Simulation summary

| formula | system | theory | remark | result |
|---|---|---|---|---|
| α-cristobalite SiO2(101) with 4.9 single silanols per nm² | reaction O-Zr(C5H5)(NMe2)(OH)* + H2O → O-Zr(C5H5)(OH)2* + HNMe2 (co-reactant's ligand exchange; following O-H* + ZrCp(NMe2)3 → O-Zr(C5H5)(NMe2)2* + HNMe2 and then O-Zr(C5H5)(NMe2)2* + H2O → O-Zr(C5H5)(NMe2)(OH)* + HNMe2; the grafted Zr is bonded to one O of the surface), 1.63 nm² cell | r2SCAN+rVV10 | - | highest occupied level of the slab (before the step, relative to vacuum) -5.43 eV; lowest unoccupied level of the slab (before the step, relative to vacuum) -1.33 eV; highest occupied level of the slab (after the step, with any gaseous product gone, relative to vacuum) -6.55 eV; lowest unoccupied level of the slab (after the step, with any gaseous product gone, relative to vacuum) -1.64 eV |
| F-43m ZnTe containing 5.6×10²⁰ cm⁻³ of As_Te defects (3.12% of Te sites) | periodically repeated neutral impurities, r2SCAN+rVV10 lattice of the pure host | r2SCAN meta-GGA | not checked against measurements | change from spin-orbit coupling in the Fermi level's depth in the band (undoped host with as many holes in rigid bands) 0.132 eV |
| amorphous InGaZnO4 with 6.9 OH per nm² | surface O atom (bonded to Ga and Zn, and to Sn of the adsorbate; 0.7 Å below the adsorbate-free surface's top heavy atom) beside the adsorbed product of the step O-Sn(NMe2)3* + H2O → O-Sn(NMe2)2(OH)* + HNMe2 (earlier: Sn(NMe2)4 binds at O-H and loses NMe2 as HNMe2), coverage 0.86 per nm² | HSE06 ΔSCF on r2SCAN+rVV10 geometries | its lab check passed, but had no case like this; one small patch, and a learned potential made the glass; the surface is metastable, as it has a lower form; the product may have lower forms | core-level O 1s binding energy (from the vacuum level of the adsorbate-free surface, calibrated to one measured line) 534.92 eV; core-level O 1s binding-energy shift (relative to the substrate's own line) 0.39 eV |
| bare Ta(110) facet | reaction C5H5* + H* → CpH (ligand's removal by adsorbed hydrogen; following CpH → C5H5* + H*), 1.23 nm² simulation cell | transition-state theory on RPBE//r2SCAN+rVV10 | not checked against measurements; the products lie above the transition state | log10 of the rate constant of crossing the barrier in s⁻¹ (100 °C) -0.8; log10 of the rate constant of crossing the barrier in s⁻¹ (200 °C) 2.2; log10 of the rate constant of crossing the barrier in s⁻¹ (300 °C) 4.1; log10 of the rate constant of crossing the barrier in s⁻¹ (400 °C) 5.5 |
| monoclinic hafnium oxide | complex of Cu in an interstitial position and Y replacing Hf, charge +1, spin 1/2, about C1 symmetry, nucleus: O with 1 Cu at 1.92 Å and 3 Hf at 2.14 to 2.21 Å, 1.92 Å from the atom with the most spin | r2SCAN on HSE06 geometries | - | quadrupole coupling eQVzz/h of ¹⁷O -3.42 MHz; net spin on the atom (in its Voronoi cell) 0.105 electrons |
| gaseous AsO2Cl | name: chlorodioxoarsenic | binary-encounter-Bethe (BEB) theory on G0W0 levels//ωB97X-D3(BJ) | this method missed its lab check | peak total electron-impact ionization cross section 9.08 Å² |
| amorphous In-Zn-O with In:Zn = 1:5 | In atom (bonded to 5 O; 3.51 Å from the defect) at an O vacancy (charge +2; the missing O was bonded to 2 In and 2 Zn; nearest metals In at 2.4 Å, In at 2.5 Å, Zn at 2.6 Å, Zn at 2.6 Å and Zn at 3.4 Å) | HSE06 on r2SCAN geometries | such values missed their lab check, which had only other elements; a learned potential made the glass | quadrupole coupling C_Q of ¹¹⁵In 260 MHz |
| reaction Rh(EtCp)(cod)* + H* → Rh(cod)* + EtCpH* on Rh(100) | EtCpH: 1-ethylcyclopentadiene, cod: 1,5-cyclooctadiene | RPBE//rev-vdW-DF2 | this method puts whole depositions too far uphill; an adsorbed state has a lower form, perhaps behind a barrier | reaction energy (each species adsorbed separately) -1.34 eV |
| zinc-blende SiGe | Ag replacing Si, an ordered alloy, charge -1, spin 1, about C3v symmetry, nucleus: Ge with 3 Si at 2.36 to 2.37 Å and 1 Ag at 2.44 Å, 2.44 Å from the atom with the most spin | r2SCAN on HSE06 geometries | the ground state is unsure | net spin on the atom (in its Voronoi cell) 0.010 electrons |
| gaseous SnMe3(OSiMe3) | name: trimethyl(trimethylsiloxo)tin | binary-encounter-Bethe (BEB) theory on Hartree-Fock orbitals with an ωB97M-V threshold | this method missed its lab check | peak total electron-impact ionization cross section 25.5 Å² |
| the reactant complex of the gas-phase protolysis TaH3Cp2 + CH3SH → TaH3(CH3S)Cp + CpH | singlet | r2SCAN-D4//ωB97X-D3(BJ) | not checked against measurements | enthalpy at 298 K relative to the separated reactants -14.6 kJ/mol |
| amorphous In-Ga-Zn oxide (In:Ga:Zn = 4:1:1) | In atom (neighbours O at 2.07, 2.08, 2.12, 2.24 and 2.34 Å; nearest metal Zn at 3.00 Å; 2.47 Å from the defect) at an O vacancy with one H 3.5 Å away (charge 0; as H on metal; the missing O was bonded to 2 In, 1 Ga and 1 Zn; the metals nearest to the vacant site are Zn at 1.9 Å, In at 1.9 Å, Zn at 2.7 Å, In at 2.7 Å and In at 3.5 Å) | r2SCAN meta-GGA | a learned potential made the glass; it may ionize in a larger cell; this form is never the stable one in HSE06 | net s spin on the atom (in its PAW sphere) 0.002 electrons; net p spin on the atom (in its PAW sphere) 0.002 electrons; net d spin on the atom (in its PAW sphere) 0.001 electrons |